First-principles data

Within ωB97X-D3(BJ), the gas-phase reaction RuCp2 + Si(NH2)(OSiH3)3 → Ru(NH2)Cp + Si(OSiH3)3(cyclo[CHCHCHCHCH]) (second reactant: a molecular model of an amino group on oxide; surface modeled: silicon oxynitride) is found to have a ΔS of reaction at 1 bar and 298 K of 27.0 J/(mol K) and a ΣZPE(products) − ΣZPE(reactants) of -4.5 kJ mol⁻¹.
Within DD-PBE0 on HSE06 geometries, the complex formed by substitutional Be on the Si site and substitutional vanadium on the Si site in 4H-SiC [P6₃mc, no. 186] (4H polytype, charge -2, spin 1/2, on the hexagonal site of Si and the quasi-cubic site of Si, about Cs symmetry, nucleus: C with 3 Si at 1.85 to 1.88 Å and 1 V at 1.98 Å, 1.98 Å from the atom with the most spin, mean of 2 alike) is found to have an A_iso(¹³C) of -14.0 MHz, a ¹³C anisotropic hyperfine parameter b (A∥ = a + 2b) of 1.06 MHz and a net spin within the atom's Voronoi cell of -0.004 electrons.
an Bi atom dissolved interstitially in amorphous TiB₂ (largest interstitial voids as initial sites, relaxed, arithmetic mean over sites) was studied in DFT (r2SCAN) (remark: not checked against measurements; a learned potential made the glass; the glass settled further at some sites; an estimate, as the glass settled further at some sites), where its solution energy relative to bulk Bi equals 2.94 eV.
Within r2SCAN+rVV10, the reaction WF6 → WF5* + F* (dissociative adsorption) on bare GaAs(110) (1.35 nm² cell) (remark: not checked against measurements) is found to have an adsorption energy of the reactant before it reacts (negative values mean binding) of -0.51 eV and an energy of reaction, from isolated reactants to product of -0.38 eV.
A Zn atom (bonded to 5 O; to 4 O without the defect; 2.56 Å from the defect) at an O vacancy holding two H (charge +2; as one H on metal and a hydroxyl; the missing O was bonded to 4 Zn; nearest metals Zn at 1.9 Å, Zn at 2.0 Å, Zn at 2.4 Å, Zn at 2.7 Å and Zn at 3.5 Å) in a-Ga-Zn-O (cation ratio Ga:Zn = 1:5) was studied in DFT (r2SCAN) (remark: such values missed their lab check; a learned potential made the glass), where its zinc-67 quadrupolar coupling C_Q equals -23.7 MHz and its EFG asymmetry parameter η equals 0.72.
Within hybrid DFT (HSE06), the complex formed by substitutional Fe on the Ga site and substitutional Li on the Ga site in wurtzite GaN (charge +1, spin 3, about Cs symmetry, nucleus: N with 1 Fe at 1.84 Å, 2 Ga at 1.96 Å and 1 Li at 2.04 Å, 1.84 Å from the atom with the most spin) (remark: may be spin-contaminated) is found to have a ¹⁴N isotropic hyperfine coupling constant of 1.72 MHz, a ¹⁴N dipolar HFCC A_dip (A∥ = A_iso + 2A_dip) of -3.63 MHz, an e²Qq/h (¹⁴N) of 3.48 MHz, an EFG asymmetry parameter η of 0.39, a net spin within the atom's Voronoi cell of -0.227 electrons and a s-orbital spin population in the atom's PAW sphere of -0.001 electrons.
Within HISS + transition-state theory with r2SCAN prefactors, interstitial H in amorphous In-Ga-Zn oxide (In:Ga:Zn = 5:1:6) (162-atom sample no. 1) (remark: a learned potential made the glass; the activation energy is too high, to judge by measurements) is found to have a log10 of the diffusion pre-exponential factor D_0 in cm²/s, charge state +1, 100 to 400 °C of -1.1.
The ligand transfer F* + SiBr4 → Br* + SiFBr3, which hands Br to a top Mg atom (originally bonded to 5 F) on MgF2(110) (1.58 nm² cell) was studied in RPBE//r2SCAN+rVV10 (remark: not checked against measurements), where its energy of the most strongly bound state found relative to the separated reactants equals 0.16 eV.
Within r2SCAN+rVV10, a parallel bilayer of GaSe-type AlSe on SnS2 in AbC CaaC stacking (anion positions in capital letters, lowest plane first, strained to remove the lattice mismatch) (remark: not checked against measurements) is found to have an energy relative to AbC AbbA stacking of 67.13 meV per unit cell, an interlayer gap Δz between the interfacial atomic planes of 3.870 Å and an electrostatic potential of the top vacuum region relative to the bottom one of 10.0 mV.
Within PBE0-D3(BJ)//ωB97X-D3(BJ), the gas-phase ion-pair formation e⁻ + SbH2(NEt2) → SbH2⁻ + NEt2⁺ (rearranged) + e⁻ (remark: not checked against measurements) is found to have a thermochemical threshold E_th(0 K) of 5.75 eV.
An ordered monolayer of the aminosilane C10H17NSi (O-H* + R-SiMe2(NMe2) → O-SiMe2R* + HNMe2, R = phenyl) on hydroxylated α-Al₂O₃(1-102) surface, 4.1 terminal OH groups and 4.1 bridging OH groups per nm² (2.05 molecules per square nanometre, with 1 in the computational cell) was studied in rev-vdW-DF2 (remark: not checked against measurements), where its average reaction energy per adsorbate (uncoated surface and gas as reference, negative = favourable) equals -1.24 eV and its monolayer formation energy per unit area from the uncoated surface and the gas (negative if favourable) equals -2.5 eV/nm².
Within rev-vdW-DF2 on r2SCAN+rVV10 geometries, one N2 molecule in amorphous SiO_x network with stoichiometry x = 1.75 (represented by Si₄₀O₇₀) (at one cell's bottleneck, in a ring of 7 Si and 7 O atoms, centred 1.96 Å from the nearest atom of the undisturbed glass, closest contact N to O 2.54 Å) (remark: not checked against measurements; the glass is a bond-switching model) is found to have an E_a for permeation (highest transition state on the easiest route through the glass vs. the free gas) of 1.07 eV and an overall diffusion barrier along the optimal minimum-energy path (MEP) through the glass, referenced to the lowest-energy site of 1.39 eV.